Crystal & Space group & Theory & Magnetic moment per atom [μ_B/atom] \\
\hline
CuMn2O4 & I41/amd & DFT-r2SCAN & 0.0 \\
Mg2Cd15Al2Si6O32 & P-1 & DFT-r2SCAN & 0.0 \\
Sn$_7$Ge$_{15}$IrO$_{44}$(AsO$_4$) & P1 & r2SCANh & 0.0 \\
CoNi$_4$Be$_5$ & R$\bar{3}$m & DFT-r2SCAN & 0.0 \\
K$_4$Cu$_2$Te$_2$S & P$\bar{1}$ & DFT-r2SCAN & 0.0 \\
Ti4V5 & I4/mmm & DFT-PBEsol & 0.0 \\
Ca$_2$Zn$_2$As$_2$S & R$\bar{3}$m & r2SCAN+rVV10 & 0.0 \\
MgFe & P6/mmm & DFT-PBEsol & 0.0 \\